Relaxed structures from a DFT study of Be on Si's site at the perfect 60° dislocation in Si (Fd-3m)

They can include metastable forms and reference structures, such as a clean host or a free molecule. Learned potentials proposed many of the starting structures, and made any amorphous part.

The defect in the dipole's cell (BeSi575), relaxed in r2SCAN:
576
Lattice="18.2425 -18.9558 -1.0481 21.6862 18.9558 0.6063 0 0 15.3992" pbc="T T T"
Si 23.822 -0.401 -0.18
Si 25.962 0.443 -0.191
Si 17.628 -2.755 -0.064
Si 19.82 -16.205 0.008
Si 22.106 -15.403 0.02
Si 20.049 -6.72 0.048
Si 22.262 -5.924 0.048
Si 15.476 -3.592 0.002
Si 22.106 -3.557 -0.035
Si 24.317 -2.738 -0.014
Si 15.476 -15.438 0.062
Si 15.634 -13.085 0.133
Si 22.274 -13.034 0.07
Si 17.84 -12.253 0.086
Si 24.548 -12.27 0.111
Si 17.889 -9.891 0.105
Si 24.596 -9.874 0.108
Si 20.101 -9.086 0.08
Si 13.498 -6.831 0.142
Si 26.846 -6.649 0.122
Si 15.642 -5.947 0.082
Si 29.097 -3.308 0.141
Si 11.298 -3.174 0.139
Si 13.538 -9.151 0.171
Si 26.852 -9.075 0.167
Si 29.1 -5.761 0.186
Si 11.337 -9.882 0.34
Si 31.541 -2.64 0.349
Si 10.895 -0.925 0.327
Si 32.228 -0.329 0.444
Si 9.125 -6.14 0.478
Si 38.795 -0.435 0.51
Si 34.503 0.391 0.514
Si 6.909 -6.784 0.603
Si 9.143 -3.855 0.59
Si 34.943 2.727 0.726
Si 4.991 -2.744 0.755
Si 30.79 3.841 0.891
Si 33.02 6.768 0.875
Si 5.438 -0.41 0.966
Si 7.711 0.315 1.036
Si 1.143 0.406 0.971
Si 30.804 6.126 1
Si 8.403 2.624 1.132
Si 28.588 9.866 1.136
Si 29.044 0.912 1.152
Si 28.636 3.16 1.34
Si 10.846 3.296 1.341
Si 10.848 5.749 1.296
Si 26.428 6.819 1.336
Si 13.102 9.065 1.316
Si 26.385 9.138 1.307
Si 24.284 13.062 1.345
Si 17.722 5.939 1.438
Si 24.279 5.943 1.398
Si 13.102 6.639 1.361
Si 19.898 6.845 1.437
Be 19.823 9.081 1.408
Si 15.365 9.849 1.376
Si 21.91 9.825 1.364
Si 15.402 12.246 1.372
Si 22.095 12.183 1.393
Si 17.681 12.997 1.411
Si 24.461 15.412 1.419
Si 15.63 2.737 1.498
Si 22.304 2.752 1.548
Si 17.838 3.569 1.519
Si 24.459 3.589 1.478
Si 17.835 15.369 1.462
Si 20.118 16.176 1.473
Si 13.979 -0.449 1.672
Si 20.539 -0.406 1.728
Si 16.119 0.397 1.663
Si 22.719 0.409 1.737
Si 27.183 -0.296 1.757
Si 18.753 -15.403 1.943
Si 18.755 -3.563 1.878
Si 25.545 -3.498 1.943
Si 14.377 -2.801 1.921
Si 20.943 -2.756 1.868
Si 16.517 -16.243 1.967
Si 18.928 -13.041 2.001
Si 21.167 -12.239 1.995
Si 21.22 -9.869 2.005
Si 16.795 -9.097 2.034
Si 23.458 -9.08 2.022
Si 16.737 -6.741 2.009
Si 23.422 -6.699 1.985
Si 18.924 -5.925 1.965
Si 25.657 -5.884 2.023
Si 12.362 -3.903 2.045
Si 27.788 -2.609 2.001
Si 14.573 -12.264 2.064
Si 14.61 -9.926 2.093
Si 27.978 -9.919 2.111
Si 30.234 -6.622 2.136
Si 12.434 -6.186 2.119
Si 32.527 -5.889 2.241
Si 10.233 -9.162 2.301
Si 32.642 -3.502 2.282
Si 34.991 -2.772 2.344
Si 31.168 0.707 2.265
Si 10.227 -6.862 2.364
Si 35.5 -0.439 2.435
Si 5.857 -5.965 2.549
Si 8.125 -2.949 2.548
Si 37.768 0.373 2.452
Si 5.939 -3.639 2.649
Si 33.951 3.611 2.666
Si 10.848 -0.892 2.774
Si 31.747 2.933 2.758
Si 34.052 5.942 2.773
Si 2.189 -0.404 2.896
Si 4.476 0.404 2.934
Si 8.569 -0.666 2.957
Si 4.953 2.742 2.993
Si 29.71 6.828 2.973
Si 29.691 9.13 3.034
Si 7.3 3.467 3.059
Si 7.422 5.858 3.093
Si 27.542 6.049 3.242
Si 9.712 6.601 3.197
Si 18.781 9.801 3.211
Si 11.968 9.9 3.22
Si 25.285 9.928 3.222
Si 12.154 2.631 3.322
Si 14.299 5.887 3.307
Si 20.979 5.928 3.33
Si 16.533 6.707 3.336
Si 23.171 6.738 3.318
Si 16.521 9.093 3.317
Si 23.103 9.097 3.253
Si 18.769 12.173 3.338
Si 25.337 12.255 3.254
Si 21.002 13.005 3.312
Si 25.555 2.796 3.421
Si 14.401 3.503 3.385
Si 27.644 3.725 3.371
Si 21.191 15.369 3.386
Si 23.43 16.213 3.368
Si 12.693 0.312 3.501
Si 18.995 2.758 3.462
Si 21.182 3.571 3.455
Si 17.223 -0.416 3.63
Si 19.39 0.408 3.625
Si 23.925 -0.389 3.684
Si 26.094 0.489 3.685
Si 15.486 -3.597 3.848
Si 22.11 -3.551 3.814
Si 17.636 -2.761 3.792
Si 24.327 -2.738 3.838
Si 19.82 -16.201 3.858
Si 15.462 -15.437 3.898
Si 22.102 -15.396 3.869
Si 22.272 -13.029 3.919
Si 17.838 -12.254 3.933
Si 20.101 -9.085 3.928
Si 20.051 -6.718 3.895
Si 15.64 -5.954 3.938
Si 22.265 -5.92 3.896
Si 11.22 -2.993 3.853
Si 15.628 -13.081 3.971
Si 24.546 -12.266 3.958
Si 17.889 -9.891 3.952
Si 24.594 -9.873 3.956
Si 13.541 -9.183 4.05
Si 26.851 -9.076 4.015
Si 13.51 -6.872 4.046
Si 26.842 -6.651 3.97
Si 29.094 -5.765 4.031
Si 29.082 -3.315 3.982
Si 11.334 -9.906 4.195
Si 31.508 -2.645 4.187
Si 32.059 -0.309 4.206
Si 9.134 -6.095 4.315
Si 34.403 0.402 4.323
Si 6.919 -6.757 4.443
Si 9.136 -3.797 4.413
Si 38.806 -0.438 4.364
Si 5.014 -2.748 4.62
Si 34.919 2.729 4.558
Si 33.01 6.741 4.733
Si 1.132 0.413 4.814
Si 30.798 3.782 4.765
Si 5.535 -0.423 4.856
Si 30.795 6.08 4.861
Si 7.879 0.292 4.974
Si 8.435 2.628 4.993
Si 28.592 9.891 4.98
Si 26.417 6.859 5.13
Si 26.384 9.169 5.123
Si 10.859 3.302 5.2
Si 10.852 5.752 5.15
Si 24.284 5.947 5.234
Si 13.103 6.64 5.21
Si 13.092 9.065 5.169
Si 19.803 9.091 5.218
Si 15.349 9.853 5.217
Si 22.031 9.864 5.208
Si 15.398 12.246 5.224
Si 22.089 12.229 5.237
Si 17.674 13.005 5.249
Si 24.299 13.058 5.204
Si 15.616 2.732 5.344
Si 28.714 2.98 5.326
Si 24.448 3.592 5.333
Si 17.678 5.921 5.279
Si 19.893 6.721 5.273
Si 17.837 15.372 5.313
Si 24.473 15.413 5.28
Si 20.119 16.174 5.318
Si 22.299 2.752 5.388
Si 17.832 3.551 5.367
Si 13.845 -0.497 5.496
Si 16.013 0.383 5.498
Si 20.551 -0.409 5.559
Si 22.718 0.411 5.555
Si 18.76 -3.567 5.731
Si 20.945 -2.758 5.718
Si 27.245 -0.322 5.68
Si 16.503 -16.238 5.809
Si 18.746 -15.406 5.792
Si 21.164 -12.242 5.846
Si 23.417 -6.704 5.836
Si 18.931 -5.928 5.816
Si 12.289 -3.736 5.808
Si 25.541 -3.508 5.797
Si 14.377 -2.806 5.759
Si 18.924 -13.044 5.851
Si 14.59 -12.278 5.92
Si 21.217 -9.872 5.855
Si 16.8 -9.096 5.884
Si 23.456 -9.085 5.872
Si 16.746 -6.74 5.859
Si 12.385 -6.062 5.934
Si 25.653 -5.891 5.875
Si 27.79 -2.64 5.86
Si 14.627 -9.951 5.953
Si 27.975 -9.915 5.962
Si 30.231 -6.615 5.985
Si 10.236 -9.145 6.141
Si 32.522 -5.876 6.087
Si 32.641 -3.484 6.123
Si 10.218 -6.843 6.204
Si 34.988 -2.761 6.186
Si 35.461 -0.424 6.247
Si 31.368 0.65 6.222
Si 37.749 0.378 6.283
Si 5.877 -5.959 6.405
Si 8.187 -2.949 6.421
Si 29.09 0.879 6.406
Si 5.983 -3.629 6.513
Si 33.995 3.62 6.529
Si 31.808 2.933 6.632
Si 34.069 5.946 6.628
Si 2.17 -0.397 6.728
Si 4.438 0.416 6.744
Si 4.951 2.748 6.835
Si 29.702 6.848 6.812
Si 8.77 -0.723 6.914
Si 7.299 3.482 6.899
Si 7.42 5.868 6.938
Si 29.695 9.148 6.874
Si 9.71 6.607 7.046
Si 27.573 3.892 7.134
Si 27.496 6.173 7.058
Si 23.128 9.088 7.135
Si 11.963 9.905 7.071
Si 25.317 9.909 7.081
Si 25.357 12.246 7.112
Si 12.155 2.599 7.181
Si 14.396 3.49 7.239
Si 14.287 5.875 7.159
Si 21.006 5.922 7.209
Si 16.522 6.69 7.195
Si 23.194 6.733 7.168
Si 16.481 9.072 7.158
Si 18.725 9.848 7.167
Si 18.767 12.219 7.183
Si 21.007 13.018 7.173
Si 21.183 15.379 7.237
Si 23.419 16.22 7.212
Si 18.997 2.753 7.314
Si 25.559 2.792 7.259
Si 21.184 3.561 7.304
Si 17.222 -0.414 7.446
Si 12.754 0.284 7.424
Si 23.822 -0.403 7.521
Si 19.4 0.405 7.455
Si 25.962 0.442 7.509
Si 17.627 -2.757 7.636
Si 19.82 -16.204 7.707
Si 22.105 -15.403 7.72
Si 20.048 -6.721 7.748
Si 22.261 -5.925 7.748
Si 15.475 -3.595 7.702
Si 22.106 -3.558 7.665
Si 24.316 -2.74 7.687
Si 15.476 -15.438 7.761
Si 15.634 -13.085 7.832
Si 22.273 -13.034 7.77
Si 17.84 -12.253 7.786
Si 24.547 -12.27 7.811
Si 17.889 -9.892 7.804
Si 24.593 -9.875 7.808
Si 20.1 -9.086 7.78
Si 13.497 -6.832 7.842
Si 26.844 -6.649 7.822
Si 15.64 -5.949 7.782
Si 29.097 -3.307 7.84
Si 11.298 -3.175 7.839
Si 13.538 -9.151 7.87
Si 26.849 -9.075 7.867
Si 29.099 -5.76 7.886
Si 11.338 -9.883 8.039
Si 31.541 -2.638 8.049
Si 10.894 -0.926 8.027
Si 32.228 -0.328 8.144
Si 9.125 -6.14 8.178
Si 38.794 -0.431 8.21
Si 34.502 0.393 8.214
Si 6.91 -6.784 8.302
Si 9.144 -3.855 8.288
Si 34.943 2.729 8.425
Si 4.992 -2.746 8.454
Si 30.791 3.84 8.59
Si 33.021 6.768 8.575
Si 5.435 -0.411 8.666
Si 7.709 0.313 8.736
Si 1.143 0.408 8.671
Si 30.805 6.125 8.699
Si 8.401 2.622 8.832
Si 28.591 9.866 8.836
Si 29.045 0.912 8.851
Si 28.637 3.16 9.04
Si 10.844 3.294 9.041
Si 10.844 5.747 8.996
Si 26.433 6.819 9.035
Si 13.089 9.063 9.016
Si 26.39 9.137 9.005
Si 24.299 13.064 9.046
Si 17.677 5.919 9.136
Si 24.289 5.939 9.097
Si 13.098 6.637 9.061
Si 19.892 6.713 9.134
Si 19.828 9.078 9.103
Si 15.348 9.858 9.076
Si 22.044 9.873 9.073
Si 22.091 12.234 9.094
Si 15.392 12.254 9.072
Si 17.669 13.014 9.111
Si 24.459 15.416 9.119
Si 15.626 2.732 9.197
Si 22.308 2.751 9.247
Si 17.836 3.553 9.218
Si 24.461 3.586 9.178
Si 17.832 15.383 9.162
Si 20.119 16.181 9.173
Si 13.977 -0.452 9.372
Si 20.54 -0.409 9.428
Si 16.117 0.394 9.363
Si 22.718 0.408 9.437
Si 27.184 -0.296 9.457
Si 18.753 -15.403 9.643
Si 18.755 -3.565 9.577
Si 25.545 -3.499 9.643
Si 14.376 -2.803 9.621
Si 20.941 -2.758 9.568
Si 16.517 -16.242 9.667
Si 18.928 -13.041 9.701
Si 21.167 -12.238 9.695
Si 21.219 -9.87 9.705
Si 16.794 -9.098 9.734
Si 23.457 -9.08 9.722
Si 16.737 -6.743 9.708
Si 23.421 -6.699 9.685
Si 18.922 -5.927 9.665
Si 25.656 -5.884 9.723
Si 12.363 -3.905 9.744
Si 27.787 -2.61 9.701
Si 14.573 -12.265 9.764
Si 14.609 -9.927 9.793
Si 27.975 -9.92 9.81
Si 30.232 -6.622 9.836
Si 12.434 -6.187 9.819
Si 32.523 -5.886 9.947
Si 10.234 -9.162 10.001
Si 32.641 -3.499 9.982
Si 34.989 -2.768 10.047
Si 31.168 0.708 9.965
Si 10.228 -6.862 10.064
Si 35.499 -0.435 10.136
Si 5.861 -5.964 10.249
Si 8.126 -2.948 10.247
Si 37.769 0.374 10.153
Si 5.94 -3.638 10.35
Si 33.951 3.611 10.366
Si 10.848 -0.893 10.473
Si 31.747 2.933 10.459
Si 34.052 5.942 10.473
Si 2.189 -0.401 10.597
Si 4.476 0.405 10.634
Si 8.569 -0.666 10.657
Si 4.953 2.743 10.693
Si 29.712 6.828 10.673
Si 29.695 9.13 10.733
Si 7.299 3.467 10.759
Si 7.421 5.858 10.793
Si 27.545 6.049 10.944
Si 9.711 6.601 10.898
Si 11.964 9.901 10.922
Si 25.302 9.932 10.924
Si 12.153 2.63 11.022
Si 14.291 5.883 11.009
Si 23.187 6.73 11.022
Si 16.485 9.077 11.015
Si 23.126 9.086 11.002
Si 18.73 9.851 11.036
Si 18.771 12.222 11.039
Si 25.341 12.259 10.961
Si 21.013 13.02 11.033
Si 25.558 2.796 11.122
Si 14.4 3.5 11.086
Si 27.646 3.724 11.07
Si 21 5.925 11.076
Si 16.527 6.696 11.052
Si 21.191 15.382 11.09
Si 23.434 16.216 11.071
Si 12.692 0.311 11.201
Si 18.995 2.755 11.167
Si 21.18 3.565 11.154
Si 17.223 -0.418 11.33
Si 19.388 0.406 11.324
Si 23.927 -0.391 11.384
Si 26.094 0.488 11.385
Si 15.486 -3.599 11.547
Si 22.11 -3.552 11.514
Si 17.635 -2.762 11.492
Si 24.327 -2.739 11.538
Si 19.82 -16.201 11.558
Si 15.461 -15.437 11.598
Si 22.102 -15.396 11.569
Si 22.272 -13.029 11.619
Si 17.838 -12.254 11.633
Si 20.1 -9.085 11.628
Si 20.05 -6.718 11.595
Si 15.64 -5.955 11.638
Si 22.264 -5.921 11.596
Si 11.22 -2.994 11.552
Si 15.628 -13.081 11.671
Si 24.546 -12.266 11.658
Si 17.888 -9.892 11.653
Si 24.594 -9.873 11.656
Si 13.541 -9.184 11.75
Si 26.85 -9.076 11.716
Si 13.511 -6.872 11.746
Si 26.842 -6.651 11.67
Si 29.093 -5.765 11.732
Si 29.082 -3.315 11.682
Si 11.334 -9.906 11.895
Si 31.508 -2.645 11.889
Si 32.058 -0.309 11.906
Si 9.135 -6.094 12.015
Si 34.403 0.402 12.025
Si 6.92 -6.757 12.145
Si 9.137 -3.796 12.114
Si 38.806 -0.438 12.066
Si 5.015 -2.747 12.321
Si 34.919 2.728 12.259
Si 33.01 6.741 12.433
Si 1.132 0.413 12.516
Si 30.798 3.782 12.466
Si 5.535 -0.423 12.557
Si 30.795 6.08 12.562
Si 7.879 0.293 12.674
Si 8.435 2.629 12.693
Si 28.597 9.891 12.678
Si 26.419 6.859 12.83
Si 26.391 9.17 12.829
Si 10.86 3.303 12.9
Si 10.853 5.753 12.851
Si 24.287 5.948 12.949
Si 13.104 6.64 12.915
Si 13.094 9.065 12.865
Si 15.352 9.853 12.939
Si 22.038 9.864 12.94
Si 15.399 12.246 12.925
Si 24.302 13.058 12.91
Si 15.617 2.733 13.045
Si 28.714 2.981 13.027
Si 24.45 3.592 13.032
Si 17.68 5.922 12.996
Si 19.894 6.722 13.003
Si 19.809 9.093 12.991
Si 22.092 12.228 12.955
Si 17.675 13.005 12.974
Si 17.837 15.372 13.013
Si 24.474 15.413 12.984
Si 20.119 16.175 13.025
Si 22.3 2.755 13.094
Si 17.833 3.552 13.071
Si 13.846 -0.496 13.196
Si 16.014 0.384 13.198
Si 20.552 -0.408 13.259
Si 22.719 0.412 13.251
Si 18.76 -3.567 13.43
Si 20.945 -2.757 13.417
Si 27.245 -0.323 13.38
Si 16.503 -16.239 13.51
Si 18.746 -15.406 13.492
Si 21.164 -12.242 13.546
Si 23.418 -6.704 13.535
Si 18.931 -5.927 13.515
Si 12.29 -3.736 13.507
Si 25.542 -3.509 13.496
Si 14.377 -2.806 13.458
Si 18.924 -13.044 13.551
Si 14.59 -12.278 13.62
Si 21.217 -9.872 13.555
Si 16.8 -9.096 13.585
Si 23.456 -9.084 13.572
Si 16.746 -6.74 13.559
Si 12.386 -6.062 13.634
Si 25.653 -5.891 13.575
Si 27.79 -2.64 13.56
Si 14.627 -9.95 13.653
Si 27.979 -9.915 13.661
Si 30.234 -6.616 13.685
Si 10.236 -9.145 13.842
Si 32.525 -5.879 13.792
Si 32.642 -3.487 13.823
Si 10.219 -6.842 13.903
Si 34.99 -2.767 13.89
Si 35.461 -0.428 13.947
Si 31.368 0.65 13.923
Si 37.749 0.376 13.984
Si 5.877 -5.959 14.105
Si 8.187 -2.948 14.121
Si 29.09 0.88 14.106
Si 5.984 -3.63 14.214
Si 33.995 3.62 14.23
Si 31.808 2.933 14.332
Si 34.069 5.947 14.328
Si 2.17 -0.399 14.428
Si 4.438 0.417 14.445
Si 4.952 2.748 14.535
Si 29.702 6.849 14.513
Si 8.77 -0.722 14.614
Si 7.299 3.482 14.599
Si 7.421 5.869 14.637
Si 29.695 9.148 14.575
Si 9.711 6.608 14.746
Si 27.573 3.893 14.834
Si 27.495 6.175 14.76
Si 11.969 9.905 14.772
Si 25.312 9.905 14.78
Si 25.357 12.243 14.819
Si 12.157 2.601 14.881
Si 14.399 3.494 14.94
Si 14.298 5.881 14.861
Si 16.531 6.704 14.911
Si 23.183 6.741 14.87
Si 16.525 9.088 14.858
Si 23.121 9.1 14.882
Si 18.769 12.173 14.884
Si 21 13.005 14.891
Si 21.184 15.368 14.939
Si 23.417 16.218 14.915
Si 18.999 2.759 15.019
Si 25.558 2.793 14.96
Si 21.187 3.571 15.004
Si 20.99 5.933 14.957
Si 18.785 9.802 14.989
Si 17.223 -0.41 15.145
Si 12.755 0.286 15.124
Si 19.402 0.409 15.154
